Computed values

rock-salt BaO (Fm-3m), at 4 GPa by PBE0@PBE → calculated VBM–CBM gap 4.14 eV [measured: BaO (NaCl structure, Fm-3m) at ambient pressure: band gap = 3.98 eV (2 K, direct, at X)]
TaTi3Si4 (Pmmm), +2% axial strain along [001] at fixed cross-section by PBEsol → average nearest-neighbor distance 2.614 Å, shortest center-to-vertex distance in the Si coordination polyhedron 2.597 Å, longest Si bond length in the first coordination shell 2.915 Å
GeRuSe4 (Cmmm), P = 0.5 GPa by rSCAN → calculated VBM–CBM gap 0.00 eV
Sc4GaN5 (Immm), in the unit cell of Sc4InN5 by SevenNet-0 (machine-learned potential) → K0 168 GPa